Formula & Space group & Case & Theory & Result \\
\hline
CaSe (calcium monoselenide) & R3m, rhombohedral & - & PBEsol & average volume per atom 25.7 Å³/atom \\
C₃NNbTi₃ & Amm2, orthorhombic & - & r2SCAN & density of electronic states g(E) within roughly 0.2 eV on either side of the Fermi level 0.320 states/eV per atom \\
BaTa2Se6 & P-31m & - & TPSS & computed min. direct gap 0.927 eV \\
CaP₄Zn₅ & P3̄m1, trigonal & - & r2SCAN & computed bandgap energy 0.00 eV \\
NbP₂Zr & R3m, rhombohedral & - & r2SCAN & in-plane ρλ product 14.24 10⁻¹⁶ Ω m²; (ρλ)_c 11.23 10⁻¹⁶ Ω m² \\
Zr3SeS5 & R3 & +0.5% biaxial strain in the (0001) plane & rVV10 & strain energy 0.535 meV per atom; direction-averaged in-plane stress σip (positive for tension) 0.720 GPa \\
GaIr₃Lu₂ & R3̄m, rhombohedral & - & PBEsol & intrinsic resistivity at 300 K 32.9 micro-ohm cm \\
BeMgSe₂ & I4̄2d, tetragonal & - & r2SCAN & Debye characteristic temperature from elastic data 341.5 K \\